DFT results

Within DD-PBE0, a substitutional nitrogen impurity (N_O) in amorphous InGaZnO₄ prepared by melt quenching at 3 K/ps (oxygen site, original nearest neighbors: Ga 1.85 Å, Zn 2.03 Å, Zn 2.07 Å, Zn 2.09 Å) (remark: a learned potential made the glass; not checked against measurements, and a related check on crystals missed; a single hole may be bound too weakly; one site in one model; includes a lasting rearrangement of the glass) is found to have a transition level ε(+1/0) measured down from the CBM of 1.07 eV, a transition level ε(0/−1) measured down from the CBM of 1.45 eV, a transition level ε(+1/0) measured from the VBM of 2.52 eV and a transition level ε(0/−1) measured from the VBM of 2.14 eV.
interstitial O in amorphous Ga-Zn oxide (Ga:Zn = 1:1) (at a site where it rests at charge 0 as a peroxide ion, with O bonded to Ga at 1.98 Å, Zn at 2.15 Å, and O bonded to Ga at 1.92 Å, Zn at 1.98 Å, Zn at 2.15 Å) was studied in HSE06 (remark: a learned potential made the glass; not checked against measurements, and a related check on crystals missed; the RPA puts such levels lower in energy; one site in one model), where its transition level ε(0/−2) measured down from the CBM equals 1.32 eV.
N occupying the oxygen site in a-In₂O₃ (O site, first-shell In at 2.17, 2.18, 2.29 and 2.37 Å in the undefected cell) was studied in HSE06 (remark: a learned potential made the glass; not checked against measurements, and a related check on crystals missed; a single hole may be bound too weakly; one site in one model), where its transition level ε(+1/0) measured down from the CBM equals -0.26 eV, its transition level ε(0/−1) measured down from the CBM equals -0.15 eV, its transition level ε(+1/0) measured from the VBM equals 2.25 eV and its transition level ε(0/−1) measured from the VBM equals 2.13 eV.
the O-site N dopant in amorphous InGaZnO (In/Ga/Zn = 4/2/3) (parent site O, CN = 3: Ga (1.85 Å), In (2.09 Å), In (2.14 Å)) was studied in DD-PBE0 (remark: a learned potential made the glass; not checked against measurements, and a related check on crystals missed; a single hole may be bound too weakly; one site in one model; includes a lasting rearrangement of the glass), where its transition level ε(0/−1) measured down from the CBM equals 0.71 eV and its transition level ε(0/−1) measured from the VBM equals 2.35 eV.